First-principles data

Formula; System; Method; Remark; E_ad (negative values indicate attraction to the surface) [eV]
TiBr4 adsorbed on silanol-terminated α-quartz SiO2(0001), 9.7 geminal Si–OH nm⁻²; adsorbed without dissociation, 0.70/nm²; ωB97M-V//r²SCAN+rVV10; the same calculation in r2SCAN+rVV10 missed its lab check; -0.72